Computed values

Sc₂AsS [R-3m]
functional: OFR2
N(E) within ~0.4 eV of E_F: 0.406 states/eV per atom

SnGeSeTe (010) [R3m], 10.4 Å thick
functional: GGA-PBEsol
surface energy per unit area: 0.4 J m⁻²

Ga₄Al₃P₇ [I-4m2], oxygen at the phosphorus position (O_P) (site 3 of 4), doped with 7.14% oxygen
functional: HSE06 hybrid DFT
calculated E_gap (HOMO-LUMO): 0.000 eV

Mg₂Sc₂Co [I4/mmm]
functional: r2SCAN meta-GGA
V/N: 20 Å3/atom

NbWMo4 [Cmm2]
functional: GGA-PBEsol
remark: without LO-TO splitting
ω_max(Γ): 260 1/cm

Ta₂VO₆ [P4₂/mnm], molybdenum at the tantalum position (Mo_Ta), 1 out of 8
functional: HSE06 hybrid DFT
remark: not the ground state; doubtful
calculated widest band gap in the vicinity of the Fermi level: 0.606 eV
calculated E_gap (HOMO-LUMO): 0.606 eV
total spin magnetic moment of the cell: 8.999 μB
largest local spin magnetic moment μ_spin: 2.520 μB

Mo6SnSe8 [R-3], Sb substituting for Sn, 1 in 4
functional: r²SCAN+SOC
remark: doubtful: it includes the strain energy of another functional's geometry
substitutional energy: 0.9 eV

SrZnO₂ [Pna2₁]
functional: HSE06 hybrid DFT
remark: doubtful: it includes the strain energy of another functional's geometry
formation enthalpy: -2.1 eV atom⁻¹

InAu2Bi [Pmmn]
functional: HSE06 hybrid DFT
N(E) within ~0.4 eV of E_F: 0.333 states/eV per atom

Ti4SiN2 [Cmcm]
functional: HSE06 hybrid DFT
calculated E_gap: 0.0 eV

GeCu₂O₄ [C2/c], titanium at the germanium position (Ti_Ge), 1 out of 4
functional: GGA-PBEsol
substitutional energy: -4.0 eV

Al₂S₂Se [I4₁md], neutral sulfur vacancy (V_S), 40-atom supercell, elemental reference states
functional: r2SCAN meta-GGA
defect formation energy: 3.9 eV

Y₃ScGa₂Se₆ [Cm]
functional: r2SCAN meta-GGA
polycrystalline shear wave velocity: 2.379 km s⁻¹
θ_D from the mean sound velocity: 272.0 K

Ti2CrTa3C6 [C2/m], neutral Cr-on-Ta antisite (site 1 of 2), 24-atom cell
functional: vdW-DF-cx
N(E) within ~0.4 eV of E_F: 0.391 states/eV per atom
spin polarization near E_F: 18.89 %
total spin magnetic moment of the cell: 5.002 μB
largest local spin magnetic moment μ_spin: 1.814 μB

Sc₅Co₄Pd [P4/mmm]
functional: r²SCAN+rVV10
formation enthalpy: -0.4 eV atom⁻¹

MnSn₄Te₅ (110) [I4], 6.9 Å thick
functional: r2SCAN meta-GGA
remark: not the ground state
surface energy per unit area: 0.2 J m⁻²

MnCoAl [P4/nmm]
functional: r2SCAN meta-GGA
N(E) within ~0.4 eV of E_F: 0.733 states/eV per atom
spin polarization near E_F: -23.41 %
largest local spin magnetic moment μ_spin: 1.652 μB

L12 TaCo3 [Pm-3m], Pd substituting for Ta, 1 in 8
functional: v2-sregTM
N(E) within ~0.4 eV of E_F: 0.955 states/eV per atom
spin polarization near E_F: -48.66 %
total spin magnetic moment of the cell: 18.62 μB
largest local spin magnetic moment μ_spin: 1.051 μB

SrRhPdP₂ (100) [I-4m2], 8.3 Å thick
functional: r²SCAN+rVV10
surface energy per unit area: 1.1 J m⁻²

B3P2As [P3m1], (11-20) surface, 4.9 Å film
functional: WC
remark: doubtful
E_vac − E_F: 5.5 eV

ZrGeSSe3 [Cmc21], sheet, 2 layers
functional: rev-vdW-DF2
valence band maximum below the vacuum level: 5.2 eV

WPd₂Pt₆ [Immm]
functional: mBEEF
remark: doubtful: it includes the strain energy of another functional's geometry
formation enthalpy: -0.2 eV atom⁻¹

ScAl₄N₅ [I-4m2], neutral aluminum vacancy (V_Al) (site 1 of 2), 50-atom supercell, elemental reference states
functional: MACE-MPA-0 (machine-learned potential)
defect formation energy: 7.5 eV

rutile VO2 [P42/mnm], (101) surface, 4.8 Å film
functional: GGA-PBEsol
N(E) within ~0.2 eV of E_F: 0.234 states/eV per atom
spin polarization near E_F: 98.06 %
largest local spin magnetic moment μ_spin: 0.822 μB

HfNb3Ag4Ge8 [I4mm]
functional: GGA-PBEsol
V/N: 17 Å3/atom

IrNiSe₄ [C2/m], freestanding sheet, layer count 2
functional: r²SCAN+D3(BJ)
average nearest-neighbor distance: 2.404 Å
height difference Δz between the highest and lowest atoms: 7.728 Å
average spacing between adjacent layers: 5.064 Å

Ca₃YHf₂As₆ (010) [C2/m], 5.9 Å thick
functional: r2SCAN meta-GGA
calculated E_gap: 0.0 eV

PdAu₂Cu₂Zn₂ (001) [C2/m], 12.5 Å thick
functional: optB88-vdW
E_vac − E_F: 4.6 eV

InAl2NAs2 [P3m1], (11-20) surface, 3.9 Å film
functional: r2SCAN meta-GGA
surface energy per unit area: 0.6 J m⁻²

Pd₃Se [Cmcm], bromine at the selenium position (Br_Se), 1 out of 8
functional: HSE06 hybrid DFT
N(E) within ~0.4 eV of E_F: 0.296 states/eV per atom

NbNi₄ [Imma]
functional: GGA-PBEsol
formation enthalpy: -0.2 eV atom⁻¹

Ge11C [C2], Al substituting for Ge (site 6 of 6), 1 in 22
functional: r2SCAN meta-GGA
cell parameter a: 8.169 Å
unit-cell parameter b: 8.073 Å
c-axis lattice parameter: 7.007 Å
average nearest-neighbor distance at the doped site: 2.034 Å
relative variation of the volume per atom: 0.320 %